interstitial In atom in the vicinity of the a-HfO2/a-InGaZn4O7 interface, 6.8 Å into the amorphous InGaZn4O7 from interface 1, bonded to 5 O at charge +3 by hybrid DFT (HSE06) (remark: one site in one model; shallow levels aren't counted; includes a wider rearrangement of the stack; the defect moves or rebonds away from this site) → stable charge across the gap of amorphous InGaZn4O7 3 e
regular O atom (as a self-trapping site) near the interface of amorphous Al2O3 on amorphous InGaZn4O7, 2.5 Å into the amorphous InGaZn4O7 from interface 2, at a site bonded to 3 In by TASK (remark: one site in one model; shallow levels aren't counted) → stable charge across the gap of amorphous InGaZn4O7 0.00 e